DFT results

Li2GeN2 in P21/c, (100) surface / r2SCAN / ionization potential: 4.16 eV
cobalt orthosilicate (Co2SiO4) in Imma, orthorhombic, (110)-oriented surface / r2SCAN / ionization potential: 5.44 eV
ZnC6O8N2·2H2O in C2/c, monoclinic, (11-1)-oriented surface / r²SCAN+rVV10 / ionization potential: 6.88 eV
calcite CaCO3 in R-3c, (10-14) surface / r2SCAN / ionization potential: 6.18 eV
copper(I) tetracyanoborate (CuBC4N4) in P-43m, cubic, (110)-oriented surface / r²SCAN+rVV10 / ionization potential: 7.26 eV
MgAlAsTe in R3m, rhombohedral, (11-20)-oriented surface / r²SCAN+rVV10 / ionization potential: 5.36 eV
ZnIn2SnO6 in Ibca, orthorhombic, (111)-oriented surface / r²SCAN+rVV10 / ionization potential: 6.47 eV
RbLaSiS4 in Pnma, orthorhombic, (100)-oriented surface / r2SCAN / ionization potential: 4.28 eV
cubic zinc telluride, (001)-oriented surface / r²SCAN+rVV10 / ionization potential: 5.38 eV [experiment: ZnTe (F-43m): ionisation energy = 5.79 eV]
wolframite-type scandium niobate, (010)-oriented surface / r2SCAN / ionization potential: 7.33 eV
spinel cadmium gallate, (100)-oriented surface / r2SCAN / ionization potential: 6.04 eV
Rb3SbS3 in P213, (100) surface / r2SCAN / ionization potential: 3.92 eV